First-principles data

r2SCAN on r2SCAN+rVV10 geometries run on bare m-HfO2(-111) surface, intact adsorbed hexafluorobutadiene, 0.76 nm⁻² coverage (remark: at best metastable, as a reacted form is lower) finished: shift of the vacuum level by the adsorbate (relative to the adsorbate-free surface) = 0.55 eV
DFT-LDA run on tetragonal polymorph of Hf0.5Zr0.5O2 (P42/nmc) with 6.25% of its cation sites taken by Zn and 6.25% by W, cell and ions relaxed to zero stress, single Hf14Zr14Zn2W2O64 SQS cell (remark: the same calculation in r2SCAN+rVV10 missed its lab check; the tetragonal cell is distorted, and is tetragonal only on average; the cell is held, and may deform if free; linear only in small fields; functionals disagree widely) finished: mean static permittivity (at fixed strain) = 67.3, lowest principal static permittivity (at fixed strain) = 20.2, middle principal static permittivity (at fixed strain) = 66.4, highest principal static permittivity (at fixed strain) = 115.3
rev-vdW-DF2 run on reaction ZrI* + H* → Zr* + HI* on Al-terminated D023-ZrAl3(110) (remark: this method puts whole depositions too far uphill) finished: reaction energy (each species adsorbed separately) = 2.49 eV
HSE06 on r2SCAN geometries run on AlF3, PKA on the Al sublattice, 176-atom α-AlF3 supercell at 0 K, 6-fold F-coordinated recoil atom, v ∥ [-0.28 1 -0.72 -0.28], 24° to the nearest bond, b = 0.8 Å for the F atom 1.6 Å ahead, one trajectory, T_recoil = 74 eV (remark: not checked against measurements) finished: energy stored in the relaxed damage = 12.62 eV
r2SCAN+rVV10 run on Ge(111), with one H on each top Ge atom, etch step (*Ge)SiH2(OH) + HCl(g) → *GeH + SiH2Cl(OH)(g) (HCl breaking the last Si-Ge back bond), 1.25 nm² cell (remark: this method missed its lab check on barriers) finished: activation barrier (from the adsorbed state) = 1.28 eV, transition-state energy (relative to the separated reactants) = 0.97 eV, reverse barrier (from the adsorbed products) = 1.84 eV
r2SCAN+rVV10 run on Re₁ on the siloxane-bridged α-quartz SiO2(0001) surface (remark: the adatom is metastable, as it's lower once it enters or rearranges the surface) finished: distance to the nearest O atom (at its lowest site) = 3.51 Å, height above the clean surface's outermost atom (at its lowest site) = 2.93 Å, Bader charge (at its lowest site) = 0.05 e, magnitude of its Hirshfeld spin moment (at its lowest site) = 4.98 μB
rev-vdW-DF2 run on the reaction HCl* → Cl* + H* on Al/Cu-terminated η2-CuAl(001) (axes b < c < a) finished: Cl-H distance in the transition state (breaking bond) = 1.47 Å, magnitude of the transition state's imaginary frequency (rigid slab) = 134 cm-1, net Bader charge on the adsorbate in the transition state = -0.33 e, zero-point correction to the forward barrier = -0.06 eV
RPBE//rev-vdW-DF2 run on NiCp(NO) adsorbed on Al/Ni-terminated NiAl(110) precovered with 4.3 C2H5 per nm², surface cell area 0.94 nm² (remark: the same calculation in rev-vdW-DF2 missed its lab check on clean surfaces; the layer rearranges into a higher form than its reference, and a lower one may exist) finished: adsorption energy (negative if bound) = 1.03 eV, change in adsorption energy from the clean surface (positive if weaker) = 1.60 eV
HSE06 on r2SCAN geometries run on amorphous mixed oxide of indium, gallium and zinc in the atomic proportions 3:1:1, In atom (bonded to 4 O and 1 H; to 6 O without the defect; 2.04 Å from the defect) at an O vacancy holding one H (charge +1; as H on metal; the missing O was bonded to 4 In; nearest metals In at 2.1 Å, In at 2.3 Å, In at 2.3 Å, In at 2.5 Å and In at 3.1 Å) (remark: such values missed their lab check, which had only other elements; a learned potential made the glass) finished: quadrupole coupling C_Q of ¹¹⁵In = -167 MHz
HSE06 on r2SCAN geometries run on amorphous mixed oxide of indium, gallium and zinc in the atomic proportions 2:3:1, O atom (neighbours Ga at 1.84 Å (which has 4 O), Ga at 1.85 Å (4 O), In at 2.25 Å (6 O); 2.57 Å from the defect) at interstitial H (charge -1; as H on metal; nearest metals Ga at 1.5 Å, Ga at 2.4 Å, Ga at 2.8 Å, Ga at 3.1 Å and Ga at 3.3 Å) (remark: such values missed their lab check; a learned potential made the glass; usually not the lowest form at this charge; includes a lasting rearrangement of the glass) finished: quadrupole coupling C_Q of ¹⁷O = 4.76 MHz, field-gradient asymmetry η = 0.56
PBEsol on HSE06 geometries run on 4H-SiC, Mg dopant on a Si site adjacent to a P dopant on a Si site, 4H polytype, charge +1, spin 1, on the quasi-cubic site of Si and the quasi-cubic site of Si, about C1 symmetry, nucleus: C with 3 Si at 1.85 to 1.87 Å and 1 Mg at 2.15 Å, with the most spin finished: isotropic ¹³C hyperfine coupling a = 12.7 MHz, axial ¹³C hyperfine coupling b (A∥ = a + 2b) = 17.3 MHz, net spin on the atom (in its Voronoi cell) = 0.379 electrons
r2SCAN on r2SCAN+rVV10 geometries run on HfS2 (P-3m1) with Cl on 1.04% of the S sites (3.1×10²⁰ cm⁻³), bulk layered crystal, periodic array of neutral dopants, at the undoped r2SCAN+rVV10 lattice, no spin-orbit coupling (remark: the same calculation in HSE06 missed its lab check) finished: theoretical change in the band gap on doping (between the host-like band edges) = 0.001 eV
transition-state theory on RPBE with PBEsol's prefactor run on individual Zr adatom at the Hf(0001) B-step with triangular microfacets (remark: the same calculation in r2SCAN+rVV10 missed its lab check on barriers; the program warned about an electronic state; the prefactor is assumed, and may be tenfold off; only a scale, as the barrier is under 3 kT) finished: rate per path of descending the step by exchange (250 °C) = 1.5e+11 s⁻¹, rate per path of descending the step by exchange (400 °C) = 2.4e+11 s⁻¹
rev-vdW-DF2 run on clean (001) surface of monoclinic ZrO2, ordered monolayer of the thiol C10H5F17S (R-SH → RS* + H*, R = 1H,1H,2H,2H-perfluorodecyl, H* on a surface anion), Γ = 2.48 molecules nm⁻², 2/cell (remark: this kind of calculation missed its lab check; such changes were mostly too negative; the surface may rebuild to a lower form; includes a rearrangement of the surface) finished: change in work function on coating (the step in the vacuum level, with no band bending) = 0.36 eV
BEEF-vdW on rev-vdW-DF2 geometries run on clean Ag(111), ordered monolayer of the alkyne C20H38 (R-C≡CH → RCC* + ½ H2, R = octadecyl), Γ = 4.63 molecules nm⁻², 1/cell (remark: this kind of calculation missed its lab check; such changes were mostly too negative) finished: change in work function on coating = -1.41 eV
r2SCAN+rVV10//rev-vdW-DF2 run on reaction Ru(cymene)(tmm)* → Ru(CH2C(CH)CH2)(cymene)* + H* on Ru(0001) precovered with 1.9 tmm per nm², 1.59 nm² cell, cymene: p-cymene, tmm: trimethylenemethane (remark: the same calculation in rev-vdW-DF2 missed its lab check on clean surfaces' barriers; the barrier may be too low, as DFT didn't follow the whole path; the clean surface's value is doubtful; it binds differently on the clean surface) finished: energy of the transition state less that on the clean surface, both relative to the gas = 0.68 eV